Simulation summary

Task: estimate the r²SCAN+D4 result for KRbMgZn2Se4 (Cm).
Answer: theoretical energy band gap 2.51 eV

Task: estimate the DFT (PBEsol) result for ordered TaW0.5Mo0.5 (Fm-3m).
Answer: orientationally averaged unscreened plasma frequency 8.116 eV and product of resistivity and electron mean free path, averaged over directions 6.789 10⁻¹⁶ Ω m²

Q: What does r2SCAN meta-GGA give for beta-Ga2O3 (C2/m) (-4.5% biaxial strain in the (001) plane)?
A: The longest Ga bond length in the first coordination shell is 2.021 Å and the strain along the (001) plane normal is 3.535 %.

Task: estimate the GFN1-xTB (tight binding) result for B2PAs (P-4m2) (-3.6% uniaxial strain along [100], other dimensions held).
Answer: total energy per atom referenced to zero strain 19.18 meV/atom and σ (uniaxial, tension positive) -14.19 GPa

Q: What does r²SCAN+D3(BJ) give for Ba2Bi2O2Te3 (C2/m) (remark: doubtful: it includes the strain energy of another functional's geometry)?
A: The E_form is -1.58 eV/atom.

Task: estimate the DFT (PBEsol) result for CsSrH2F (P4/mmm).
Answer: theoretical Eg (direct) 2.454 eV

Task: estimate the HSE06 hybrid DFT result for Cd6S2Te3Se (P1).
Answer: theoretical Eg (direct) 1.450 eV and hole effective mass (harmonic mean over directions) 0.303 m₀

Task: estimate the PET-MAD-S 1.6 (machine-learned potential) result for Sr2CN2BrI (Cm).
Answer: bulk modulus B0 28 GPa